DFT results

Within HSE06 on r2SCAN geometries, an O atom (bonded to 2 In and 1 Ga; 2.83 Å from the defect) at an O vacancy holding one H (charge -1; as H on metal; the missing O was bonded to 3 In and 1 Ga; nearest metals Ga at 1.9 Å, In at 2.6 Å, In at 2.7 Å, In at 3.1 Å and Ga at 3.2 Å) in low-density amorphous InGaZnO4 (5.53 g/cm³) (remark: such values missed their lab check; a learned potential made the glass; metals trap two of the electrons, and in HSE06 such forms are almost never as stable as charge +1; includes a lasting rearrangement of the glass) is found to have a nuclear quadrupole coupling constant C_Q of ¹⁷O of 6.69 MHz.

Si–O bond cleavage in SiF3-OSi(OH)2F (a cluster model of SiO2) by OH⁻ in aqueous solution (associative pathway, 3 additional explicit waters, etchant concentration 1 mol/L) was studied in ωB97M-V/SMD//B3LYP-D4 (remark: this method missed its lab check), where its ΔG‡ component at 25 °C from the electronic energy in vacuum equals 108.4 kJ mol⁻¹, its continuum solvation correction ΔΔG_solv to the free-energy barrier at 25 °C equals -40.2 kJ mol⁻¹, its ZPE contribution to ΔG‡ at 25 °C equals -8.1 kJ mol⁻¹, its thermal enthalpy contribution to ΔG‡ at 25 °C equals -7.1 kJ mol⁻¹ and its entropic contribution (−TΔS‡) to the Gibbs free energy of activation at 25 °C equals 17.2 kJ mol⁻¹.

O_i defect in amorphous In-Ga-Zn oxide, cation ratio In:Ga:Zn = 4:1:1 (at a site where it rests at charge 0 as a peroxide ion, with O bonded to In at 2.12 Å, Ga at 2.18 Å, and O bonded to Zn at 1.97 Å, In at 2.12 Å, Fermi level at the conduction band minimum, against ½O2) was studied in HSE06 (relaxed in HSE06) (remark: a learned potential made the glass; not checked against measurements, and a related check on crystals missed; one site in one model; includes a lasting rearrangement of the glass; the glass itself moved as HSE06 relaxed it), where its formation energy at charge 0 equals 1.12 eV and its formation energy at charge -2 equals -1.26 eV.

a substrate-free SnO2 film (tetragonal rutile, P42/mnm) with (001) orientation and 10 layers of cations (nothing adsorbed on either face) was studied in LDA on r2SCAN+rVV10 geometries (remark: not checked against measurements), where its specific surface energy (mean of both faces) equals 2.23 J/m^2, its total energy minus that of the bulk rutile (P42/mnm) phase equals 628.9 meV per cation and its magnitude of the vacuum-level step across the film equals 0.00 eV.

Within DFT (r2SCAN), an O atom (neighbours Ga at 1.89 Å (which has 5 O), Ga at 1.91 Å (3 O), Ga at 2.03 Å (5 O), Zn at 2.38 Å (5 O); 2.5 Å from the defect) at an O vacancy holding two H (charge +1; as H2; the missing O was bonded to 3 Ga; nearest metals Ga at 1.7 Å, Ga at 2.6 Å, Ga at 2.8 Å, Ga at 2.9 Å and Ga at 3.4 Å) in gallium zinc oxide (amorphous, 5 Ga per 1 Zn) (remark: a learned potential made the glass; this form is never the stable one in HSE06) is found to have a N_s↑ − N_s↓ in the atom's PAW sphere of 0.007 electrons and a p component of the local spin magnetization in the PAW sphere of 0.049 electrons.

The reaction N(surface) + 3/2 F2(g) → 3 F(surface) + 1/2 N2(g) on AlN(10-10), with one F on each top Al and one H on each top N, after replacing 2.2 N per nm² by 3 F each (surface area of 0.93 nm² per cell) was studied in rev-vdW-DF2//r2SCAN+rVV10 (remark: not checked against measurements; a rebuilt layer, which a real surface needn't reach), where its average ΔE of reaction over the coverage range from zero to the present coverage equals -9.52 eV.

Within ωB97M-V/SMD//B3LYP-D4, the Si(OSiH3)(OH)2-OSiH3 cluster model of SiO2 at the first transition state of silicon–oxygen bond scission by H2F3⁻ in water (3 further explicit waters, etchant at 1 mol/L, associative path; at this point: Si-F forms) is found to have a Si-O WBO (bond to leaving group) of 0.61, a q_IAO(central Si) of 1.89 e, a charge of the departing O atom in the intrinsic atomic orbital basis of -1.01 e and a Wiberg index for the partially formed Si-F bond of 0.22.

Within r2SCAN+rVV10, a Cl atom (bonded to 3 Ru of the surface) of reacted SiMe3Cl (split into C3H9Si (on Ru) and Cl (on Ru)) on pristine ruthenium (0001) substrate (surface coverage 0.99 nm⁻²) (remark: other products may be lower) is found to have a shortest Cl–Ru bond length to the surface of 2.45 Å, a longest adsorbate–surface Cl–Ru bond of 2.52 Å and a height above the topmost non-hydrogen atom of the adsorbate-free surface of 1.9 Å.

O vacancy in the vicinity of the a-InGa3Zn2O8/a-Al2O3 interface (0.7 Å into the a-Al2O3 from interface 1) was studied in HISS (remark: one site in one model; shallow levels aren't counted; a lower structure may be missing), where its lowest-formation-energy charge state across the whole amorphous InGa3Zn2O8 band gap equals 2 e.

Within HSE06-D3(BJ) on r2SCAN+rVV10 geometries, an antiparallel bilayer of PtS2 in AbC AcB stacking (sites lettered from the bottom, anions in capitals) (remark: not checked against measurements) is found to have an out-of-plane potential difference (top minus bottom, in vacuum) of 91.8 mV.

Within r2SCAN+rVV10, the reaction O-[C3H9Si]* + MoO2Cl2 → O-MoO2Cl* + [C3H9Si]Cl at a full inhibitor layer of (diethylamino)trimethylsilane (bound by SiMe3(NEt2) + H* → SiC3H9* + C4H11N; 2.8 per nm²), less one molecule per cell, on amorphous SiO2 with 4.1 OH per nm² (1.45 nm² cell) (remark: not checked against measurements; one patch of a glass that a learned potential made; the slab has a lower form) is found to have a transition-state level, with the zero of energy at the separated reactants of 0.92 eV, a transition-state energy relative to the adsorbed state of 1.48 eV, a reaction energy from the separated reactants to the adsorbed products of -0.43 eV and a reaction energy to the fully separated products, referenced to the separated reactants of 0.21 eV.

Within DFT (r2SCAN), the hcp Ru(0001) / P-3m1 Pt2Al3(11-20) junction (stacking listed from the bottom, 12:2 coincidence supercell, up to 2.1% strain, close-packed rows aligned) (remark: an idealized interface) is found to have an interlayer distance, lower Ru to upper Pt2Al3 of 2.25 Å, a shortest cross-interface Ru-Al distance, bottom Ru to top Pt2Al3 of 2.54 Å and a shortest cross-interface Ru-Pt distance, bottom Ru to top Pt2Al3 of 2.68 Å.

The reaction Si-H* + PH2(tBu) → Si-PH2* + isobutane (PH2(tBu) = (tert-butyl)phosphine) on Si(110), with one H on each top Si atom (1.25 nm² cell, gas at 10 Pa) was studied in transition-state theory on ωB97M-V//r2SCAN+rVV10 (remark: r2SCAN+rVV10 missed its lab check on sticking probabilities; from a constrained structure, not a true saddle; with estimated vibrations), where its log10 of the site-normalized net reaction rate in s⁻¹ at 150 °C, with competing channels neglected equals -45.7, its log10 of the site-normalized net reaction rate in s⁻¹ at 250 °C, with competing channels neglected equals -37.0, its log10 of the site-normalized net reaction rate in s⁻¹ at 350 °C, with competing channels neglected equals -31.0 and its log10 of the site-normalized net reaction rate in s⁻¹ at 450 °C, with competing channels neglected equals -26.7.

Within r2SCAN+rVV10, wurtzite CdS, 180° domain wall, (10-10) wall plane (IDB*, zigzag orientation, biaxial strain ε = -3% in the plane normal to [0001]) is found to have an average bond length of Cd in the domain interior of 2.510 Å, an avg. Cd bond length, DW region of 2.505 Å and a mean bond length about Cd atoms at the energy maximum along the wall-migration path of 2.488 Å.

Tl solute atom at an B lattice site, coherent TB on (111), in boron arsenide in F-43m (rotational twin, charge state 0) was studied in r2SCAN (VASP), where its defect relaxation volume away from the fault, in the bulk-like region equals 25.6 Å³.

Within hybrid DFT (HSE06), Pt on Si's site in zinc-blende SiGe in F-43m (an ordered alloy, net spin 1 μB at charge +1 and 2 μB at charge 0) (remark: the same atoms are lower as another defect; the spin is unsure; such values missed their lab check) is found to have a 0 K emission peak width (FWHM) for capture of a CBM electron by the +1 charge state of 0.09 eV and an emission bandwidth at 0 K for hole capture by a center of charge 0 of 0.08 eV.

Within CCSD(T)//PBE0-D3(BJ), the gas-phase reaction MoO2Et2 → MoO2Et + Et is found to have a BDE_298 of 263.9 kJ mol⁻¹.

Within hybrid DFT (HSE06), a silicon-for-gallium substitution complexed with interstitial oxygen in beta-gallium oxide (charge 0, spin 1/2, on the Ga site with 4 O at a mean 1.84 Å, about C1 symmetry, nucleus: O with 1 Si at 1.76 Å, 2 Ga at 1.92 to 2.02 Å and 1 O at 2.01 Å, 2.01 Å from the atom with the most spin) (remark: this charge is never the stable one; the sign means little, as η is near 1) is found to have a ¹⁷O quadrupole coupling constant of -2.29 MHz and a η_EFG of 0.94.

A surface Si atom (bonded to 4 Ni and Si, and to C of the adsorbate; 0.2 Å above the adsorbate-free surface's top heavy atom) beside reacted AlMe2Cl (split into CH3AlCl (on Ni and Si) and CH3 (on Si)) on pristine NiSi(010) in the Pnma setting with b as the smallest lattice parameter (surface coverage 0.89 nm⁻²) was studied in r2SCAN ΔSCF on r2SCAN+rVV10 geometries (remark: its lab check passed, but had no case like this; the thin slab distorts; the surface is metastable, as it has a lower form; other products may be lower), where its BE(Si 2p3/2) relative to the Fermi edge with single-line experimental calibration equals 99.23 eV, its Si 2p3/2 relative binding energy (substrate line set to zero) equals -0.33 eV, its Si 2p3/2 XPS shift due to initial-state effects, measured from the substrate's own peak equals -0.44 eV and its core-hole screening contribution to the Si 2p3/2 BE shift relative to the substrate signal equals 0.11 eV.

Hexafluoroacetylacetone (enol) adsorbed on amorphous HfO2 with 6.7 OH/nm² (A = 1.19 nm² per cell) was studied in rev-vdW-DF2//r2SCAN+rVV10 (remark: not checked against measurements; one patch of a glass that a learned potential made), where its non-dissociative adsorption energy (negative if bound) equals -0.90 eV.

Within RPBE on r2SCAN+rVV10 geometries, a shorted metal-ferroelectric-metal structure of Pca2_1 Hf0.5Zr0.5O2(001) with Mo(110) as top and bottom electrodes (8 cation planes thick, ordered alloy, bcc Mo strained to fit the film, abrupt single-domain model, polarization counted from cubic fluorite, with 1/2 O removed and 1/2 F added for each outermost cation at its top interface, polarized toward the top interface) (remark: the same calculation in HSE06 missed its lab check) is found to have an electron Schottky barrier height with polarization pointing away from the interface of 1.47 eV, an electron injection barrier at the electrode to which the polarization points of 1.34 eV, a depth of the valence-band maximum below the electrode Fermi level (P away from the interface) of 2.68 eV and a hole Schottky barrier height with polarization pointing toward the interface of 2.82 eV.

a polar o-phase (Pca21) Hf0.5Zr0.5O2 (111) layer between two grounded Rh (111) contacts (6 cation planes thick, ordered alloy, fcc Rh strained to fit the film, abrupt single-domain model, polarization counted from cubic fluorite, polarized from bottom to top, with one O vacancy just under cation plane 2 from the bottom (by its place in the cubic fluorite), on a site that is threefold in the bulk, one per 45 Å², neutral cell) was studied in PBEsol with a finer k-mesh on r2SCAN+rVV10 geometries (remark: not checked against measurements; the defect is spread over several sites), where its uncorrected vacancy formation energy referenced to O2 at 0 K equals 4.14 eV.

the Σ5 (210)[001] symmetric tilt grain boundary in CsCl-type RhAl was studied in r2SCAN + Landauer transport (remark: this method missed its lab check on pure metals' clean boundaries), where its RA equals 3.44 fΩ m², its R̄ equals 60.1 % and its conductance per area from the Landauer formula equals 0.1748 ×10¹⁵ S/m².

Within PBEsol on r2SCAN+rVV10 geometries, a shorted metal-ferroelectric-metal structure of Pca2_1 Hf0.5Zr0.5O2(111) with Ru(0001) as top and bottom electrodes (6 cation planes thick, ordered alloy, at +2% biaxial strain, hcp Ru strained to fit the film, abrupt single-domain model, polarization counted from cubic fluorite) (remark: not checked against measurements) is found to have an E_⊥ in the film (normal to the film plane, negative if opposing P) of 1.2 MV/cm.